crystal & space group & theory & result \\
\hline
V6WMo2 & Fmmm, No. 69 & r2SCAN meta-GGA & Vzz(W) 8.54 ×10²¹ V/m²; EFG asymmetry parameter η at the W site 0.93; Vzz(Mo) -2.58 ×10²¹ V/m²; EFG asymmetry parameter η at the Mo site 0.22; absolute value of eQV_zz/h at the molybdenum nucleus 1.37 MHz; highest Mo NQR frequency 0.408 MHz \\
La8Sb4AsSe3 & R-3m, No. 166 & r²SCAN+rVV10 & Vzz(As) -1.38 ×10²¹ V/m²; EFG asymmetry parameter η at the As site 0.00; absolute value of eQV_zz/h at the arsenic nucleus 10.4 MHz; highest As NQR frequency 5.20 MHz; Vzz(Se) -1.91 ×10²¹ V/m²; EFG asymmetry parameter η at the Se site 0.67 \\
Gd2AlGe2 & C2/c, No. 15 & r2SCAN meta-GGA & Vzz(Gd) -2.77 ×10²¹ V/m²; EFG asymmetry parameter η at the Gd site 0.70; absolute value of eQV_zz/h at the gadolinium nucleus 85.2 MHz; highest Gd NQR frequency 45.9 MHz; Vzz(Al) -1.18 ×10²¹ V/m²; EFG asymmetry parameter η at the Al site 0.94 \\
Ca2Ir2ZnAl & Ibam & r2SCAN meta-GGA & Vzz(Ca) 0.56 ×10²¹ V/m²; EFG asymmetry parameter η at the Ca site 0.49; absolute value of eQV_zz/h at the calcium nucleus 0.555 MHz; highest Ca NQR frequency 0.116 MHz; Vzz(Zn) 1.02 ×10²¹ V/m²; EFG asymmetry parameter η at the Zn site 0.37 \\
AgSbP2S6 & P-1, No. 2 & r²SCAN+rVV10 & Vzz(Ag) -6.88 ×10²¹ V/m²; EFG asymmetry parameter η at the Ag site 0.89; Vzz(Sb) -8.79 ×10²¹ V/m²; EFG asymmetry parameter η at the Sb site 0.24; absolute value of eQV_zz/h at the antimony nucleus 115 MHz; highest Sb NQR frequency 34.2 MHz \\
Rb5NaF6 & C2/m, No. 12 & r2SCAN meta-GGA & Vzz(Na) -0.122 ×10²¹ V/m²; EFG asymmetry parameter η at the Na site 0.38; absolute value of eQV_zz/h at the sodium nucleus 0.307 MHz; highest Na NQR frequency 0.157 MHz \\
C5H6N2S & C2/c, No. 15 & r²SCAN+rVV10 & Vzz(S) 19.8 ×10²¹ V/m²; EFG asymmetry parameter η at the S site 0.66; absolute value of eQV_zz/h at the sulfur nucleus 33.3 MHz; highest S NQR frequency 17.8 MHz \\
Na2RhH2F8 & C2/m, No. 12 & r2SCAN meta-GGA & Vzz(H) 3.09 ×10²¹ V/m²; EFG asymmetry parameter η at the H site 0.00; absolute value of eQV_zz/h at the hydrogen nucleus 0.213 MHz; highest H NQR frequency 0.160 MHz \\